We ran r²SCAN+SOC on TiFeSn in Pnma, #62 and found that its orbital moments (spins along a, Ti) is -0.017 μB, its orbital moments (spins along a, Fe) is 0.059 μB and its orbital moments (spins along b, Fe) is 0.056 μB.
When Ni3Rh3Ir2 in C2/m is calculated with r²SCAN+SOC, the orbital moments (spins along [1 0 0.72], Ir) is -0.010 μB and the orbital moments (spins along b, Ir) is 0.012 μB.
We ran r²SCAN+SOC on TaFeNi in Imma and found that its orbital moments (spins along [0 1 0.15], Ta) is -0.008 μB, its orbital moments (spins along [0 1 0.15], Fe) is 0.052 μB, its orbital moments (spins along [0 1 0.15], Ni) is 0.034 μB, its orbital moments (spins along [0 −0.31 1], Ta) is 0.001 μB, its orbital moments (spins along [0 −0.31 1], Fe) is 0.066 μB and its orbital moments (spins along [0 −0.31 1], Ni) is 0.035 μB.
When Fe2Al3 in I4/mmm, #139 is calculated with r²SCAN+SOC, the orbital moments (spins along [1 −1 0], Fe) is 0.049 μB and the orbital moments (spins along c, Fe) is 0.041 μB.
We ran r²SCAN+SOC on Hf3Fe2In3 in P-62m, #189 and found that its orbital moments (spins along c, Hf) is -0.039 μB and its orbital moments (spins along a, Hf) is -0.037 μB.
We ran r²SCAN+SOC on ScFe5Al7 in Imm2 and found that its orbital moments (spins along c, Sc) is -0.007 μB and its orbital moments (spins along a, Sc) is -0.014 μB.
When Ni4Rh2Pt3 in C2/m, #12 is calculated with r²SCAN+SOC, the orbital moments (spins along [1 0 −0.39], Rh) is 0.041 μB and the orbital moments (spins along b, Rh) is 0.058 μB.
When CoNiRhPt in I-4m2, #119 is calculated with r²SCAN+SOC, the orbital moments (spins along c, Ni) is 0.039 μB, the orbital moments (spins along c, Rh) is 0.040 μB, the orbital moments (spins along c, Pt) is 0.113 μB and the orbital moments (spins along a, Ni) is 0.034 μB.
We ran r²SCAN+SOC on HfNbMn in Imma, #74 and found that its orbital moments (spins along b, Mn) is -0.015 μB and its orbital moments (spins along c, Mn) is -0.016 μB.
When Cr(O2)F4 in P-1, #2 is calculated with r²SCAN+SOC, the orbital moments (spins along [0.16 −0.57 1], Cr) is -0.054 μB.
When Fe2Rh9Cu in P4/mmm, #123 is calculated with r²SCAN+SOC, the orbital moments (spins along c, Fe) is 0.061 μB and the orbital moments (spins along a, Fe) is 0.058 μB.
We ran r²SCAN+SOC on Co6Ge2C in P4/mmm, #123 and found that its orbital moments (spins along c, Ge) is -0.002 μB, its orbital moments (spins along c, C) is 0.006 μB, its orbital moments (spins along a, Ge) is 0.001 μB and its orbital moments (spins along a, C) is -0.005 μB.
When layered LiFeO2 is calculated with r²SCAN+SOC, the orbital moments (spins along c, Fe) is 0.016 μB, the orbital moments (spins along c, O) is 0.002 μB, the orbital moments (spins along a, Fe) is 0.015 μB and the orbital moments (spins along a, O) is 0.002 μB.
We ran r²SCAN+SOC on MnCu2Al3 in P4/mmm, #123 and found that its orbital moments (spins along c, Mn) is 0.022 μB and its orbital moments (spins along a, Mn) is 0.016 μB.
We ran r²SCAN+SOC on LaFeNiAs2 in I-4m2, #119 and found that its orbital moments (spins along [1 −1 0], Fe) is 0.068 μB.
We ran r²SCAN+SOC on Mo3CrB4 in Imm2, #44 and found that its orbital moments (spins along [−0.11 1 0], Cr) is 0.002 μB.
When Mn3FeAs4 in P2/m, #10 is calculated with r²SCAN+SOC, the orbital moments (spins along [0.20 0 1], Fe) is 0.073 μB.
We ran r²SCAN+SOC on HfFeRhGa in F-43m and found that its orbital moments (spins along [1 −1 1], Fe) is 0.004 μB and its orbital moments (spins along [110], Fe) is 0.007 μB.
When Ti2VAl3 in Cmmm, #65 is calculated with r²SCAN+SOC, the orbital moments (spins along c, Ti) is -0.011 μB.
When Fe5GeB2 in I4/mcm, #140 is calculated with r²SCAN+SOC, the orbital moments (spins along c, B) is -0.003 μB and the orbital moments (spins along a, B) is -0.003 μB.
We ran r²SCAN+SOC on KFeF4 in Pnma, #62 and found that its orbital moments (spins along a, Fe) is 0.011 μB and its orbital moments (spins along b, Fe) is 0.013 μB.
We ran r²SCAN+SOC on TaFeB3 in Cmcm, #63 and found that its orbital moments (spins along [1 0.02 0], Ta) is -0.007 μB and its orbital moments (spins along [1 0.02 0], Fe) is 0.047 μB.
When YMgFe in C2/m, #12 is calculated with r²SCAN+SOC, the orbital moments (spins along [−0.36 0 1], Y) is -0.003 μB, the orbital moments (spins along [−0.36 0 1], Fe) is 0.054 μB, the orbital moments (spins along b, Y) is -0.009 μB and the orbital moments (spins along b, Fe) is 0.052 μB.
We ran r²SCAN+SOC on C19H11Cl2MnN3 in P-1 and found that its orbital moments (spins along [1 0.24 0.97], Mn) is 0.003 μB and its orbital moments (spins along [0.04 1 0.09], Mn) is 0.003 μB.
We ran r²SCAN+SOC on VAuGa in P4/nmm, #129 and found that its orbital moments (spins along c, Au) is 0.001 μB and its orbital moments (spins along a, Au) is 0.006 μB.
We ran r²SCAN+SOC on MnPd7Bi2As2 in I4/mmm, #139 and found that its orbital moments (spins along c, Mn) is 0.014 μB, its orbital moments (spins along c, As) is 0.001 μB, its orbital moments (spins along [110], Mn) is 0.012 μB and its orbital moments (spins along [110], As) is 0.003 μB.
We ran r²SCAN+SOC on MnAl5 in I4/mcm, #140 and found that its orbital moments (spins along c, Mn) is 0.024 μB and its orbital moments (spins along a, Mn) is 0.021 μB.
We ran r²SCAN+SOC on CrPd14Ge in P4/mmm, #123 and found that its orbital moments (spins along c, Cr) is 0.028 μB and its orbital moments (spins along a, Cr) is 0.033 μB.
When Co2CrGe in P4/mmm, #123 is calculated with r²SCAN+SOC, the orbital moments (spins along c, Co) is 0.019 μB.
When SrMnOSe in P21/m is calculated with r²SCAN+SOC, the orbital moments (spins along [1 0 0.65], Mn) is 0.013 μB and the orbital moments (spins along b, Mn) is 0.009 μB.
We ran r²SCAN+SOC on CsMnF4 in P4/n, #85 and found that its orbital moments (spins along c, Mn) is -0.004 μB.
When CsCrW2O8 in P-3m1, #164 is calculated with r²SCAN+SOC, the orbital moments (spins along [−0.02 −0.04 1], Cr) is -0.056 μB.